With r²SCAN, we obtain for Ta6W5Mn (space group Immm) a bulk modulus divided by modulus of rigidity of 2.28.
Calculations on ZrTiN (space group C2/m) with r²SCAN yield a bulk modulus divided by modulus of rigidity of 1.99.
With r²SCAN, we obtain for Sc5AlSn3 (space group P63/mcm) (remark: metallic, and in good metals electrons carry most of the heat) a bulk modulus divided by modulus of rigidity of 1.74, a speed of longitudinal sound waves of 5.16 km s⁻¹, a vt of 2.94 km s⁻¹, a Debye velocity of 3.27 km s⁻¹, a θ_Debye of 347 K and a minimum phonon thermal conductivity of 0.78 W/m·K.
Calculations on MnNi3Al2 (space group P-3m1) with r²SCAN yield a bulk modulus divided by modulus of rigidity of 3.24, a vt of 2.79 km s⁻¹, a Debye velocity of 3.14 km s⁻¹ and a θ_Debye of 410 K.
Calculations on NiPd7 (space group Fm-3m) with r²SCAN (remark: metallic, and in good metals electrons carry most of the heat) yield a bulk modulus divided by modulus of rigidity of 2.92, a speed of longitudinal sound waves of 4.81 km s⁻¹, a vt of 2.33 km s⁻¹, a Debye velocity of 2.62 km s⁻¹, a θ_Debye of 319 K and a minimum phonon thermal conductivity of 0.88 W/m·K.
With r2SCAN+U, we obtain for DyVO3 (space group P21/c) a bulk modulus divided by modulus of rigidity of 2.13, a speed of longitudinal sound waves of 6.53 km s⁻¹, a vt of 3.51 km s⁻¹, a Debye velocity of 3.92 km s⁻¹, a θ_Debye of 522 K and a minimum phonon thermal conductivity of 1.5 W/m·K.
With r²SCAN, we obtain for Y2MgCu3Ge4 (space group P-4m2) a bulk modulus divided by modulus of rigidity of 2.79 and a vt of 2.31 km s⁻¹.
Calculations on YScFe4 (space group F-43m) with r²SCAN (remark: metallic, and in good metals electrons carry most of the heat) yield a bulk modulus divided by modulus of rigidity of 5.61, a vt of 1.70 km s⁻¹, a Debye velocity of 1.93 km s⁻¹, a θ_Debye of 229 K and a minimum phonon thermal conductivity of 0.70 W/m·K.
With r²SCAN, we obtain for Mg2ZrPd3 (space group P4/mmm) a bulk modulus divided by modulus of rigidity of 3.21.
Calculations on ScHf2Zn (space group I4/mmm) with r²SCAN (remark: metallic, and in good metals electrons carry most of the heat) yield a bulk modulus divided by modulus of rigidity of 1.54, a speed of longitudinal sound waves of 4.28 km s⁻¹, a vt of 2.52 km s⁻¹, a Debye velocity of 2.80 km s⁻¹, a θ_Debye of 305 K and a minimum phonon thermal conductivity of 0.69 W/m·K.
With r²SCAN, we obtain for Ni2CuAgN (space group P4/mmm) (remark: metallic, and in good metals electrons carry most of the heat) a bulk modulus divided by modulus of rigidity of 2.68, a speed of longitudinal sound waves of 5.65 km s⁻¹, a vt of 2.82 km s⁻¹, a Debye velocity of 3.17 km s⁻¹, a θ_Debye of 422 K and a minimum phonon thermal conductivity of 1.3 W/m·K.
With r²SCAN, we obtain for Mg3MnPd4 (space group P4/mmm) a bulk modulus divided by modulus of rigidity of 2.26.